First-principles data

Q: What does G0W0 with the Wannier-Mott model (from r2SCAN) give for the scandium indium telluride ScInTe3 (R3m, no. 160) (remark: with the binding by the Wannier-Mott model)?
A: The energy of the lowest direct exciton by G0W0 and the Bethe-Salpeter equation is 1.61 eV.

Task: estimate the G0W0 with the Bethe-Salpeter equation (from r2SCAN) result for Sr6Y2Al4O15 (C2).
Answer: energy of the lowest direct exciton by G0W0 and the Bethe-Salpeter equation 6.17 eV and computed binding energy of the exciton that the optical gap counts 0.63 eV

Q: What does G0W0 with the Bethe-Salpeter equation (from r2SCAN) give for monoclinic indium tantalate?
A: The energy of the lowest direct exciton by G0W0 and the Bethe-Salpeter equation is 5.34 eV and the computed binding energy of the exciton that the optical gap counts is 0.65 eV.

Task: estimate the G0W0 with the Wannier-Mott model (from r2SCAN) result for the sodium magnesium antimonide NaMgSb (P4/nmm, no. 129).
Answer: energy of the lowest direct exciton by G0W0 and the Bethe-Salpeter equation 2.19 eV

Task: estimate the G0W0 with the Wannier-Mott model (from r2SCAN) result for ordered Ga0.5Al0.5Sb (P-4m2, no. 115).
Answer: energy of the lowest direct exciton by G0W0 and the Bethe-Salpeter equation 1.37 eV

Task: estimate the G0W0 with the Wannier-Mott model (from r2SCAN) result for half-Heusler LiMgAs.
Answer: energy of the lowest direct exciton by G0W0 and the Bethe-Salpeter equation 3.01 eV

Q: What does G0W0 with the Bethe-Salpeter equation (from r2SCAN) give for the scandium molybdenum oxide Sc2MoO6 (P321, no. 150)?
A: The energy of the lowest direct exciton by G0W0 and the Bethe-Salpeter equation is 3.25 eV and the computed binding energy of the exciton that the optical gap counts is 0.70 eV.

Q: What does G0W0 with the Bethe-Salpeter equation (from r2SCAN) give for LiBS3 (P21/c)?
A: The energy of the lowest direct exciton by G0W0 and the Bethe-Salpeter equation is 3.11 eV and the computed binding energy of the exciton that the optical gap counts is 0.88 eV.

Task: estimate the G0W0 with the Wannier-Mott model (from r2SCAN) result for the thallium tin oxide Tl2SnO3 (Pnma, no. 62) (remark: with the binding by the Wannier-Mott model).
Answer: energy of the lowest direct exciton by G0W0 and the Bethe-Salpeter equation 2.53 eV

Q: What does G0W0 with the Bethe-Salpeter equation (from r2SCAN) give for aluminum monosulfide (AlS) (R3m, no. 160)?
A: The energy of the lowest direct exciton by G0W0 and the Bethe-Salpeter equation is 3.36 eV and the computed binding energy of the exciton that the optical gap counts is 0.51 eV.

Task: estimate the G0W0 with the Bethe-Salpeter equation (from r2SCAN) result for Sc3BO6 (Pnma, no. 62).
Answer: energy of the lowest direct exciton by G0W0 and the Bethe-Salpeter equation 6.17 eV and computed binding energy of the exciton that the optical gap counts 1.07 eV

Q: What does G0W0 with the Wannier-Mott model (from r2SCAN) give for Al2GeSe (I-42d, no. 122) (remark: with the binding by the Wannier-Mott model)?
A: The energy of the lowest direct exciton by G0W0 and the Bethe-Salpeter equation is 2.26 eV.

Task: estimate the G0W0 with the Bethe-Salpeter equation (from r2SCAN) result for HfGeO4 (I41/a).
Answer: energy of the lowest direct exciton by G0W0 and the Bethe-Salpeter equation 6.45 eV and computed binding energy of the exciton that the optical gap counts 0.59 eV

Task: estimate the G0W0 with the Bethe-Salpeter equation (from r2SCAN) result for Te4O9 (R-3, no. 148).
Answer: energy of the lowest direct exciton by G0W0 and the Bethe-Salpeter equation 3.83 eV and computed binding energy of the exciton that the optical gap counts 0.50 eV

Q: What does G0W0 with the Bethe-Salpeter equation (from r2SCAN) give for CaSnTeO6 (P312, no. 149)?
A: The energy of the lowest direct exciton by G0W0 and the Bethe-Salpeter equation is 4.92 eV and the computed binding energy of the exciton that the optical gap counts is 0.78 eV.